Simulation summary

HSE06 on r2SCAN geometries predicts that an O atom (bonded to 4 Zn at 1.92 to 2.20 Å) in amorphous In-Zn oxide (In:Zn = 1:2) (defect-free, quenched sample 3) (remark: such values missed their lab check; a learned potential made the glass) has a C_Q (e²qQ/h) of ¹⁷O of 2.22 MHz.

ωB97X-D3(BJ) predicts that the gas-phase reaction TaBr3I2 + HI → TaBr2I3 + HBr has a ΔS‡ (298 K, 1 bar, singlet path, vs. separated reactants) of -156.0 J/(mol K) and a zero-point energy correction to the activation enthalpy from separated reactants (singlet pathway) of -3.6 kJ/mol.

RPBE on r2SCAN+rVV10 geometries predicts that an orthorhombic (Pca2_1) HfO2(001) ferroelectric capacitor with Ti-terminated TiN(111) electrodes at zero bias (8 cation planes thick, rock-salt TiN strained to fit the film, abrupt single-domain model, polarization counted from cubic fluorite, with 1/2 O added for each outermost cation at its top interface, at the top electrode) (remark: the same calculation in r2SCAN+rVV10 missed its lab check; includes any change in the interface's bonding) has a Φ_n(P away from electrode) − Φ_n(P toward electrode) of 0.08 eV.

HSE06 predicts that a substitutional silicon impurity at the selenium site in ordered Mg0.25Zn0.75Se in P-43m (ordered structure, atoms exchanged with the bulk elements) (remark: not checked against measurements) has an energy of formation for net charge -2 with the electron chemical potential at the VBM of 8.64 eV.

TASK predicts that vacant O site near the boundary between non-crystalline ZrO2 and non-crystalline Al2O3 (0.1 Å deep in the a-Al2O3 layer measured from interface 1, bonded to 2 Al and 1 Zr) (remark: one site in one model; the same calculation in HSE06 missed its lab check) has a (0/-1) charge transition level above the VBM of amorphous ZrO2 of 4.33 eV.

HSE06 predicts that a substitutional copper atom in Ge (at the measured lattice, charge -2, spin 1/2, about Cs symmetry, nucleus: Cu with 4 Ge at 2.30 to 2.35 Å, part of the defect, 2.35 Å from the atom with the most spin) (remark: transition-metal guests' couplings missed their lab check; probably depends on the cell's size; sensitive to the k-mesh; much of the isotropic part may be the PAW potential's error; rough, as it's sensitive to the k-mesh; the orbital term is left out, and may be large) has an A_iso(⁶³Cu) of -39.2 MHz.

rev-vdW-DF2 gives a bilayer of GaSe-type GaInS2 (S-In-Ga-S from the bottom) on SnS2 in AbC BaaB stacking (stacking written from the bottom layer up, anion sites capitalized, lattice mismatch fully accommodated by strain) (remark: not checked against measurements) a calculated E_g of 1.09 eV.

RPBE//rev-vdW-DF2 predicts that the reaction CH3* → CH2* + H* on Si-terminated NbSi2(10-12) precovered with 7.8 CH3 per nm² (slab area 1.53 × 10⁻¹⁴ cm² per cell) (remark: not checked against measurements; the surface itself rearranges; the layer rearranges into a higher form than its reference, and a lower one may exist; an adsorbed state may be short-lived; may include a further rebuilding of the surface) has a reaction energy E_rxn, non-interacting separate adsorbates of -0.04 eV.

RPBE predicts that Ni3Al in Pm-3m (L1₂, sheared along [-1-12] on (111), normal and other shear stresses relaxed) (remark: past the first instability in PBEsol) has a shear stress based on instantaneous area at a shear strain γ of 17.5% of 12.2 GPa, a shear stress based on instantaneous area at a shear strain γ of 21% of 13.8 GPa, a shear stress based on instantaneous area at a shear strain γ of 24.5% of 14.8 GPa, a shear stress based on instantaneous area at a shear strain γ of 28% of 15.3 GPa, a shear stress based on instantaneous area at a shear strain γ of 31.5% of 15.1 GPa and a shear stress based on instantaneous area at a shear strain γ of 35% of 14.1 GPa.

HSE06 (partly with r2SCAN force constants) + T-matrix and Boltzmann transport gives O on Te's site in ZnTe in F-43m (neutral, O relaxed off the site, 1e20 defects/cm³) (remark: the same calculation in r2SCAN missed its lab check) a κ_L (300 K, defect mass perturbation only) of 14.6 W/(m·K) and a phonon thermal conductivity at 300 K with defect-induced force-constant changes but no mass difference of 7.76 W/(m·K).

RPBE predicts that Au at the Σ17 (410) symmetric tilt grain boundary ([001] tilt axis) in fcc Cu (area per solute atom of 0.79 nm²) (remark: only its sign in r2SCAN was checked against measurements) has a Rice-Wang change in cleavage work per impurity atom (negative when embrittling), impurity left in place on cleavage of 0.09 eV.

RPBE ΔSCF on r2SCAN+rVV10 geometries gives a surface Mo atom (bonded to 10 Mo, and to C of the adsorbate; level with the adsorbate-free surface's top heavy atom) beside intact adsorbed Ru(EtCp)2 on bare Mo(110) slab (coverage 0.89 × 10¹⁴ cm⁻²) (remark: its lab check passed, but had no case like this; partly dissociated, with a bond stretched by over 18%) a Mo 3d5/2 core-level binding energy (CLBE, Fermi-level reference, aligned to one measured peak) of 227.69 eV and a Mo 3d5/2 BE shift from the substrate signal of -0.21 eV.

r2SCAN+rVV10 gives tetragonal (P42/nmc) HfO2 with 12.5% La on the cation sublattice and 3.12% compensating vacancies on the O sublattice, the dopants clustered on neighbouring sites (Hf28La4O62 supercell, zero stress) (remark: this method missed its lab check; the polar phase is strongly distorted; the tetragonal cell is distorted, and is tetragonal only on average) a ΔE relative to the polar Pca2_1 phase of -16.1 meV per formula unit.

ωB97M-V//ωB97X-D3(BJ) gives the gas-phase dissociation BH(iPr)2 → B(iPr)2 + H (remark: not checked against measurements) a ΔE_diss(0 K) of 4.48 eV.

HSE06 ΔSCF on r2SCAN+rVV10 geometries gives a C atom (bonded to 3 H and C; 2.3 Å above the adsorbate-free surface's top heavy atom; one of 3 alike) of intact adsorbed Hf(NEtMe)4 on bixbyite In2O3 exposing an adsorbate-free (111) plane (coverage 0.56 × 10¹⁴ cm⁻²) (remark: not checked against measurements) a C 1s binding energy shift relative to C bonded to 3 H and one C in gas-phase Hf(NEtMe)4 of -0.23 eV.

rev-vdW-DF2 predicts that the reaction Zr(CH3)2Cp2(g) + Si2H6(g) → ZrSi2(s) + CpH(g) + 7/2 C2H4(g) + H2(g) (remark: this method missed its lab check, putting depositions too far uphill) has an electronic reaction energy ΔE_r of 0.80 eV, a reaction free energy ΔG(T = 200 °C, p_i = 1 bar for each gas) of -1.38 eV, a reaction free energy ΔG(T = 300 °C, p_i = 1 bar for each gas) of -1.85 eV and a reaction free energy ΔG(T = 400 °C, p_i = 1 bar for each gas) of -2.31 eV.

LAK with a full core hole on r2SCAN geometries gives an O atom (neighbours Zn at 1.97 Å (which has 4 O), In at 2.10 Å (6 O), In at 2.19 Å (4 O), In at 2.42 Å (7 O); 3.58 Å from the defect) at an O vacancy (charge 0; the missing O was bonded to 3 In and 1 Ga; nearest metals In at 1.9 Å, In at 2.1 Å, In at 2.3 Å, Ga at 2.9 Å and Zn at 3.3 Å) in a-InGaZnO (In:Ga:Zn = 3:1:2) (remark: such values missed their lab check; a learned potential made the glass) a chemical shift of the O K absorption edge onset vs. the same atom with the defect absent of 0.31 eV and a ΔE_centroid (O K-edge XAS, relative to the same atom without the defect) of 0.21 eV.

RPBE//rev-vdW-DF2 gives the dissociation step *CC(CF3)O → *CF3CO + *C on the (100) facet of Rh (remark: not checked against measurements) a reaction energy E_rxn, non-interacting separate adsorbates of -0.96 eV.

rev-vdW-DF2 gives an ordered monolayer of the carboxylic acid C13H26O2 (R-COOH → RCOO* + ½ H2, R = dodecyl) on adsorbate-free Nb(110) surface (1-molecule cell, 4.34 molecules/nm²) (remark: not checked against measurements) a bare-substrate work function of 4.68 eV.

optB86b-vdW gives a bilayer of α-In2Se3-type Al2Se3 (fourfold side up) on α-In2Se3-type Al2Se3 (fourfold side down) midway between AbBcA BcAaB and AbBcA CaBbC stacking (sites lettered from the bottom, anions in capitals) (remark: not checked against measurements; sensitive to the choice of valence shells) an energy relative to AbBcA BcAaB stacking of 20.17 meV per unit cell and a van der Waals gap (distance between facing atomic planes) of 3.348 angstrom.

r2SCAN on HSE06 geometries gives Ag on Si's site in zinc-blende SiGe in F-43m (an ordered alloy, charge +1, spin 1, about Cs symmetry, nucleus: Si with 4 Ge at 2.38 to 2.40 Å, 6.21 Å from the atom with the most spin, mean of 2 alike) (remark: the isotropic part lacks core polarization) an isotropic hyperfine constant a(²⁹Si) of -5.00 MHz and an A_dip(²⁹Si) (A∥ = A_iso + 2A_dip) of -1.98 MHz.

r2SCAN + T-matrix and Boltzmann transport predicts that a substitutional zinc impurity at the silicon site in 4H-SiC (polytype 4H, site Si_h, q = -1, unpaired electrons: 1, N_def = 1E20 cm^-3, carrier scattering excluded, direction-averaged) (remark: this method missed its lab check on dopants that give free carriers; leaves out scattering by the defect's spin or reorientation; rough, as its electronic state depends on the k-points) has a κ_L (300 K, defect mass perturbation only) of 248 W/(m·K).

r2SCAN predicts that a Ga atom (bonded to 4 O at 1.85 to 1.89 Å) in amorphous In-Ga-Zn oxide (In:Ga:Zn = 1:4:1) (defect-free, quenched sample 3) (remark: such values missed their lab check; a learned potential made the glass) has a C_Q (e²qQ/h) of ⁷¹Ga of 17.0 MHz and an asymmetry η_Q of the quadrupole coupling tensor of 0.46.

r2SCAN gives a substitutional bismuth impurity at the silicon site in Si2N2O in Cmc21 (total spin moment of 0 μB in the -1 charge state and 1 μB in the -2 charge state) (remark: it has rearranged away from the named sites; one charge is never the lowest (negative U); such values missed their lab check) a spectral width of the emission at T = 0 K (h⁺ capture, initial q = -2) of 0.49 eV.

r2SCAN+rVV10 gives ZnO, layered hexagonal, buckling suppressed by constraint, cation-site dopants Na (4.17%) and B (4.17%) (zero stress, one Zn44Na2B2O48 special quasirandom structure (SQS)) (remark: not checked against measurements) a cell length a of 3.377 angstrom and a c lattice parameter of 4.525 angstrom.

r2SCAN on r2SCAN+rVV10 geometries predicts that an O atom (in CO; bonded to C, and to 2 Ta of the surface) of the adsorbed product of the step W(CO)5* → W(CO)4* + CO* (earlier: W(CO)6 dissociates at its bond to CO) on bare Ta(110) slab (coverage 0.81 × 10¹⁴ cm⁻²) (remark: the product may have lower forms) has a Bader charge on O in the ground state of -1.18 e, a Bader charge of O with the core hole (hole charge included) of -0.77 e and an extra electrons in the adsorbate's Bader volumes with the core hole relative to the ground state (overestimate of charge transfer) of 0.83.

PBEsol on HSE06 geometries gives an O vacancy (charge +2; 6.5 Å into the amorphous InGa3Zn2O8 from the interface; nearest its centre are O at 1.5 Å, Ga at 2.0 Å and In at 2.4 Å) in a stack of a-Al2O3 on a-InGa3Zn2O8 (remark: atoms' shifts narrowly missed their lab check; one small model of the interface; includes a wider rearrangement of the stack; atoms move off their sites) an initial-state O 1s BE with the defect minus that without it, for one atom 1.5 Å from the defect center of 0.71 eV, an initial-state Ga 2p BE with the defect minus that without it, for one atom 2.0 Å from the defect center of 1.07 eV, an initial-state In 3d BE with the defect minus that without it, for one atom 2.4 Å from the defect center of 0.40 eV, an initial-state Zn 2p BE with the defect minus that without it, for one atom 2.6 Å from the defect center of 0.89 eV, an initial-state O 1s BE with the defect minus that without it, for one atom 2.7 Å from the defect center of 1.21 eV and a defect-induced O 1s core-level binding energy shift (initial-state approximation, single atom at 2.9 Å from the defect centre, lower-valued of 2 groups there) of 0.43 eV.

r2SCAN predicts that phosphorus trapped by the tantalum vacancy in TaN in P-62m (energetically most favorable Ta site, P adjacent to 3 N) (remark: rough, from a coarse k-mesh) has a defect relaxation volume of -2.9 Å3.

r2SCAN+rVV10 predicts that a free-standing (100) film of body-centred-tetragonal GaN, space group P42/mnm, 6 cation layers thick (Miller indices referred to a 5.5 × 5.5 × 3.2 Å cell, 2×1 surface cell, 4 H2O adsorbed per 35 Å² cell on each surface) (remark: not checked against measurements) has an avg. cation Bader charge, cation layer no. 1 from surface, avg. of both faces of 1.79 e, an avg. cation Bader charge, cation layer no. 2 from surface, avg. of both faces of 1.64 e and an avg. cation Bader charge, cation layer no. 3 from surface, avg. of both faces of 1.63 e.

transition-state theory with Eckart tunneling on r2SCAN-D4//ωB97X-D3(BJ) gives the gas-phase reaction WH(CH3)5 + H2 → WH2(CH3)4 + CH4 (remark: the same calculation in ωB97M-V missed its lab check on rates) a log10(k_∞/cm³ molecule⁻¹ s⁻¹) at 100 °C of -17.2, a log10(k_∞/cm³ molecule⁻¹ s⁻¹) at 200 °C of -16.2, a log10(k_∞/cm³ molecule⁻¹ s⁻¹) at 300 °C of -15.6 and a log10(k_∞/cm³ molecule⁻¹ s⁻¹) at 400 °C of -15.1.

G0W0@ωB97X-D3(BJ)//ωB97X-D3(BJ) predicts that gaseous guan (name: the neutral radical of the N,N'-diisopropyl-2-dimethylamidoguanidinato ligand) (remark: not checked against measurements) has a vertical ionization energy from occupied level 1 (counted from the HOMO, degenerate levels as one) of 8.5 eV, a vertical ionization energy from occupied level 2 (counted from the HOMO, degenerate levels as one) of 8.9 eV, a vertical ionization energy from occupied level 3 (counted from the HOMO, degenerate levels as one) of 9.5 eV, a vertical ionization energy from occupied level 4 (counted from the HOMO, degenerate levels as one) of 9.9 eV, a vertical ionization energy from occupied level 5 (counted from the HOMO, degenerate levels as one) of 11.1 eV and a vertical ionization energy from occupied level 6 (counted from the HOMO, degenerate levels as one) of 11.6 eV.

HSE06 on r2SCAN geometries gives an In atom (bonded to 6 O; 2.32 Å from the defect) at an O vacancy holding one H (charge +1; as H on metal; the missing O was bonded to 3 In; nearest metals In at 2.0 Å, In at 2.1 Å, In at 2.3 Å, Zn at 2.8 Å and Ga at 3.3 Å) in a-InGaZnO (In:Ga:Zn = 3:1:1) (remark: such values missed their lab check, which had only other elements; a learned potential made the glass; includes a lasting rearrangement of the glass) a C_Q(¹¹⁵In) of -216 MHz.